[r2SCAN meta-GGA] tungsten (W), Zr(W), 1 in 32: density of states within about 0.4 eV of the Fermi level = 0.403 states/eV per atom
[DD-r²SCANH] lanthanum vanadate (LaVO₄) (space group P2₁/c), Ti(V), 1 in 4: calculated gap between filled and empty levels = 3.527 eV, net spin moment of the cell = 1 μB, largest spin moment on one atom = 0.771 μB
[MACE-MPA-0 (machine-learned potential)] Pd₅Cu₅B₂ (space group F-43m), C(B), 1 in 4: substitution energy = 2.27 eV
[LAK] Ca₃Hf₂SnN₆ (space group C2/m): hole mass (harmonic mean over directions) = 0.499 m_e
[r2SCAN meta-GGA] A15 Nb3Al (space group Pm-3n), W substituting for Al, 1 in 8: lattice constant a = 5.186 Å, mean distance from the doped site to its 12 nearest neighbours = 2.897 Å, change in volume per atom = 0.166 %
[PBEsol+DMFT] FeRh₂S₄ (space group I4₁/amd): largest lasting moment of a d shell in the paramagnet = 0.637 μB, largest instantaneous moment of a d shell = 1.926 μB
[rev-vdW-DF2] Hf₂MoN₃ (space group P-6m2), neutral Nᵢ, 48-atom cell: density of states within about 0.4 eV of the Fermi level = 0.368 states/eV per atom
[BLYP] NiZnAs (space group F-43m), neutral V(As), 24-atom cell: density of states within about 0.4 eV of the Fermi level = 0.444 states/eV per atom
[WC] Ca₄Bi₂Sb (space group I-42d): density of states within about 0.4 eV of the Fermi level = 0.599 states/eV per atom
[MACE-MPA-0 (machine-learned potential)] LiTiTe₂ (space group P-3m1): volume = 23.6 Å³ per atom
[r2SCAN meta-GGA] SrTiSi₂O₇ (space group Cmcm), Mo(Ti), 1 in 4: calculated widest gap near the Fermi level = 3.572 eV, calculated gap between filled and empty levels = 0.640 eV
[r2SCAN meta-GGA] ordered Sc₀.₆₂₅Ga₀.₃₇₅N (space group P2/m), Sn(Ga) (site 2 of 2), 1 in 6: lattice constant a = 5.403 Å, lattice constant b = 6.267 Å, lattice constant c = 5.440 Å, mean distance from the doped site to its 6 nearest neighbours = 2.200 Å, change in volume per atom = 1.520 %